Task: estimate the DFT (PBEsol) result for InNi4 (Immm) (spins alternating (010) planes).
Answer: calculated E_gap 0.00 eV

Task: estimate the PBEsol+DMFT result for monoclinic Ta2Co7 (C2/m, #12) (using the Hf2Co7 cell parameters).
Answer: calculated E_gap 0.00 eV

Q: What does DFT (PBEsol) give for hexagonal gallium monosulfide (GaS) (P63/mmc, #194) (starting model isostructural with NiAs)?
A: The calculated E_gap is 0.00 eV.
Measurements on GaS (phase not stated) find a band gap of 2.53 eV (single crystal, 298 K, indirect).

Task: estimate the DFT (PBEsol) result for Pb8Si7C (R3m).
Answer: calculated E_gap 0.00 eV

Q: What does hybrid DFT (HSE06) give for orthorhombic ordered Hf0.75Zr0.25O2 (Amm2, #38) (biaxial ε∥ = +3%, (001) plane)?
A: The calculated E_gap is 5.48 eV.

Task: estimate the WC result for rhombohedral Hf2Nb2Ge3 (R-3m, #166).
Answer: calculated E_gap 0.00 eV

Task: estimate the DFT (r2SCAN) result for rhombohedral strontium dibromide (SrBr2) (R-3m, #166).
Answer: calculated E_gap 4.97 eV

Task: estimate the DFT (PBEsol) result for monoclinic NbVMo4 (P21/m, #11).
Answer: calculated E_gap 0.00 eV